DFT results

1. a Si vacancy near the interface of SiO2 on Si0.75Ge0.25(110) strained to Si, 4.5 Å into the Si0.75Ge0.25 from interface 2, at a site bonded to 1 Ge + 3 Si: HSE06 (remark: one site in one model) total spin magnetization in charge state -1 1 μB, shortest Si–Ge separation across the vacancy, charge state -1 2.69 angstrom, Hirshfeld spin population of the most spin-polarized atom, Si, charge state -1 0.44 μB
2. gaseous Cu(OH)(dmap), name: (1-dimethylamino-2-propoxo)(hydroxo)copper: binary-encounter-Bethe (BEB) theory on Hartree-Fock orbitals with an ωB97M-V threshold (remark: not checked against measurements; Hartree-Fock's electronic state may differ from DFT's) total electron ionization cross section at 70 eV 19.5 Å², total electron ionization cross section at 100 eV 19.8 Å², total electron ionization cross section at 200 eV 16.9 Å², total electron ionization cross section at 500 eV 10.6 Å², total electron ionization cross section at 1000 eV 6.62 Å²